formula	symmetry	functional	relative width of the superconducting gap distribution on the Fermi surface (r2SCAN functional) [%]	ξ$_{0}$ (clean limit, r2SCAN) [nm]	London magnetic penetration depth of the defect-free crystal from r2SCAN [nm]	λ⟨ω²⟩ (r2SCAN) [meV²]	Allen-Dynes logarithmic average frequency ω$_{ln}$ calculated with the r2SCAN functional [meV]
In11S16	P-4m2	DFT (r2SCAN)	58	423	127	227	13.9
monoclinic Hf$_{5}$ScN$_{5}$	C2/m	DFT (r2SCAN)	44	213	59	670	22.2